DFT results

HSE06 predicts that an Al(Y)-Al(Y) pair in cubic O3Y2 (charge +1, spin 1/2, on the Y site with 6 O at a mean 2.28 Å and the Y site with 6 O at a mean 2.28 Å, about C1 symmetry, nucleus: Y with 6 O at 2.21 to 2.50 Å, 2.5 Å from the atom with the most spin, mean of 2 alike) (remark: a lower, rearranged state exists; the isotropic part lacks core polarization) has an isotropic hyperfine constant a of yttrium-89 of 4.60 MHz and an A_dip(⁸⁹Y) (A∥ = A_iso + 2A_dip) of 0.18 MHz.
HSE06 gives a C(O)-Y(Al) pair in alpha-Al2O3 (charge 0, spin 1, about C1 symmetry, nucleus: Y with 5 O at 2.06 to 2.33 Å and 1 C at 2.35 Å, part of the defect, 2.35 Å from the atom with the most spin) (remark: the isotropic part lacks core polarization) an isotropic hyperfine constant a of yttrium-89 of -31.7 MHz and an A_dip(⁸⁹Y) (A∥ = A_iso + 2A_dip) of -4.94 MHz.